Computed values

Task: estimate the rev-vdW-DF2 result for the reaction Sc(CH3NCH2)(N(CH3)2)2* → Sc(N(CH3)2)2* + CH3NCH2* on Sc/Si-terminated ScSi(010) (axes c < a < b) (remark: further bonds break past the saddle).
Answer: Sc-C separation at the saddle point for the dissociating bond 3.20 Å, ν_imag of the transition state (magnitude, slab frozen) 193 cm⁻¹, net QTAIM charge on the adsorbate in the transition state -1.23 e and ZPE(TS) − ZPE(reactant state) -0.11 eV